Computed values

KScZr2O6 in Imm2, orthorhombic by DFT (PBEsol) (remark: without LO-TO splitting) -> highest Γ-point phonon frequency 782 cm^-1
AgTlS in P4/nmm, tetragonal by vdW-DF2 -> electron effective mass 0.20 m₀
Ir2Ni in Immm by HSE06 hybrid DFT -> electronic density of states near the Fermi level (within about 0.2 eV) 0.797 states/eV per atom, mean magnitude of the group velocity on the Fermi surface 4.827 10⁵ m/s
BaNiCuSi in P-6m2, hexagonal by HSE06 hybrid DFT -> calculated energy band gap 0.00 eV
β-PbO2 in P42/mnm, tetragonal, [100] axis strained uniaxially by +1.5% by SOGGA (remark: doubtful: the cells may differ in a second way, such as a distortion that only some of them made, so their differences needn't come from the stated change) -> lowest q = 0 optical phonon frequency ν_opt (minus sign if imaginary) 72.43 cm^-1
Sc2AuO2 in I4/mmm, tetragonal by DFT (PBEsol) -> lowest q = 0 optical phonon frequency ν_opt (minus sign if imaginary) 65.96 cm^-1, phonon-limited in-plane resistivity ρab at 300 K 16.97 uOhm cm, phonon-limited resistivity along the c axis at 300 K 1457 uOhm cm, λe-ph 0.448, electronic MFP λe (T = 300 K) 8.946 nm
AgCuIn2S4 in I-4, tetragonal, at 4 GPa by rev-vdW-DF2 -> calculated energy band gap 0.18 eV
AlPSeS2 in C2/m, monoclinic by PET-OMAD-S+D3(BJ) (machine-learned potential) -> incompressibility 27 GPa
TaNbSe in P4/nmm, tetragonal by HSE06+D3(BJ) -> electronic density of states near the Fermi level (within about 0.4 eV) 0.365 states/eV per atom, maximum zone-centre vibrational frequency of the computational cell 293.8 cm^-1, E_mix (ref. Ta2Se and Nb2Se, both P4/nmm) -45.58 meV/atom
Pt2IrSi3 in P4/mmm by HSE06 hybrid DFT -> enthalpy of formation -0.29 eV atom⁻¹
HfTaGaC in P-3m1, trigonal by DFT (PBEsol) (remark: without LO-TO splitting) -> highest Γ-point phonon frequency 663 cm^-1
Li2BaTe2 in I4/mmm, tetragonal by DFT (PBEsol) (remark: doubtful) -> total (electronic + ionic) dielectric constant 17.2
SiW in P4/nmm, tetragonal by DFT-LDA -> average volume per atom 13.7 Å³/atom
Cu2ZnSiSSe3 in Cm, monoclinic, +1.6% biaxial strain parallel to (001) by r2SCAN-L -> average volume per atom 20.8 Å³/atom
Zr2NiSb in Amm2, orthorhombic by r2SCAN+rVV10 -> electronic density of states near the Fermi level (within about 0.2 eV) 0.924 states/eV per atom, mean magnitude of the group velocity on the Fermi surface 2.317 10⁵ m/s
CaB2Te4 in Cccm by HSE06 hybrid DFT -> calculated minimum direct band gap 0.784 eV
SrPb2Br5Cl in Cm, monoclinic by r2SCAN meta-GGA -> calculated minimum direct band gap 3.837 eV
Ti3S5Se in P3m1, trigonal by rVV10 -> enthalpy of formation -1.24 eV atom⁻¹
Pt3Pd3Ag3AlIn2 in Cmm2, orthorhombic by DFT (PBEsol) -> elastic Debye temperature θD 263.5 K
InAl2 in R-3m, rhombohedral by r2SCAN+SOC -> electronic density of states near the Fermi level (within about 0.2 eV) 0.352 states/eV per atom
Nb2PtAl3 in Cmmm by r2SCAN meta-GGA -> average volume per atom 15.9 Å³/atom
HgSnZn2Te4 in C2/m, monoclinic by HSE06 hybrid DFT -> lowest q = 0 optical phonon frequency ν_opt (minus sign if imaginary) 11.40 cm^-1
Ta2NbAsP2 in Amm2, orthorhombic, [001] axis strained uniaxially by -2% by DFT-LDA -> electronic density of states near the Fermi level (within about 0.2 eV) 0.162 states/eV per atom, energy relative to the unstrained structure 4.431 meV/atom, uniaxial stress σ (positive in tension) -4.468 GPa
La2CCl2 in P-3m1, on the lattice of Gd2CCl2 by HSE06+D3(BJ) -> calculated energy band gap 0.67 eV